Compound  Symmetry  Functional  Calculated E<sub>g</sub>^dir [eV]
monoclinic titanium oxysulfate  P2<sub>1</sub>/c  hybrid DFT (HSE06)  5.00